crystal	symmetry	theory	electronic density of states at the Fermi level N(E_F) [per eV per atom]
TaNi2Te2Se	P21/m	r2SCAN+rVV10	0.50
Sr-Ca-Bi compound SrCaBi3	Pnna	r2SCAN+rVV10	0.25
Tl3Se2S	Immm	r2SCAN+rVV10	0.38
strontium silver phosphide (Sr8Ag2P)	C2/m	r2SCAN+rVV10	0.63